Calculated properties

crystal  space group  case  theory  remark  result
ferroelectric LiNbO3  R3c  Zn on Nb's site  r2SCAN meta-GGA  -  zinc Bader net charge at a total defect charge of +3 1.39 e; zinc Bader net charge at a total defect charge of +2 1.38 e; zinc Bader net charge at a total defect charge of +1 1.41 e; zinc Bader net charge at a total defect charge of -3 1.42 e
clean wurtzite ZnO(10-10) surface  -  top Zn atom (originally bonded to 3 O) carrying 2 Cl and 1 PEt3 (the surface has 2 H on its O atoms), surface area of 1.34 nm² per cell  r2SCAN+rVV10  a state may be metastable  Bader charge on Zn 1.07 e; total Bader charge of the ligands -0.98 e; Δz of the Zn atom (positive outward) 2.10 Å; smallest bond length linking the zinc atom to the surface 1.94 Å; N_b(Zn–surface), remaining 1
delta-ZnCl2 (100)  -  top Zn atom (originally bonded to 4 Cl) carrying 2 OCH3 (the surface has 2 Cl fewer), surface area of 1.82 nm² per cell  r2SCAN+rVV10  -  Bader charge on Zn 1.29 e; total Bader charge of the ligands -1.28 e; Δz of the Zn atom (positive outward) -0.16 Å; smallest bond length linking the zinc atom to the surface 2.25 Å; N_b(Zn–surface), remaining 2
polar orthorhombic ZrO2  -  Zn_i defect  r2SCAN meta-GGA  this charge state isn't settled  zinc Bader net charge at a total defect charge of -1 0.32 e; zinc Bader net charge at a total defect charge of -2 0.03 e
ordered Ga0.125Al0.875N  Cm  Zn_Ga defect, ordered phase of the alloy  r2SCAN meta-GGA  -  zinc Bader net charge at a total defect charge of -1 1.09 e
monoclinic As2Se3  P21/c  interstitial Zn  r2SCAN+rVV10  -  zinc Bader net charge at a total defect charge of +2 0.87 e; zinc Bader net charge at a total defect charge of 0 0.67 e
ordered Hf0.5Zr0.5O2  P2_1  Zn_Hf defect, ordered phase of the alloy  r2SCAN meta-GGA  -  zinc Bader net charge at a total defect charge of 0 1.40 e; zinc Bader net charge at a total defect charge of -2 1.40 e
ordered Ge0.25Si0.75  P-4m2  Zn_Ge defect, ordered phase of the alloy  r2SCAN meta-GGA  this charge state isn't settled; may be far off, from a poor partition  zinc Bader net charge at a total defect charge of 0 0.04 e
β-Si3N4  -  Zn_i defect  r2SCAN meta-GGA  -  zinc Bader net charge at a total defect charge of +2 1.18 e; zinc Bader net charge at a total defect charge of +1 0.64 e; zinc Bader net charge at a total defect charge of 0 0.06 e; zinc Bader net charge at a total defect charge of -2 0.07 e
ZnF2(110)  -  top Zn atom (originally bonded to 5 F) carrying 2 Br (the surface has 2 F fewer), 1.65 nm² cell  r2SCAN+rVV10  -  Bader charge on Zn 1.38 e; total Bader charge of the ligands -0.99 e; Δz of the Zn atom (positive outward) 0.11 Å; smallest bond length linking the zinc atom to the surface 1.99 Å; N_b(Zn–surface), remaining 4
wurtzite CdSe  -  Zn_i defect  r2SCAN+rVV10  -  zinc Bader net charge at a total defect charge of 0 0.13 e
B-Ta2O5  -  Zn_i defect  r2SCAN meta-GGA  -  zinc Bader net charge at a total defect charge of +2 1.37 e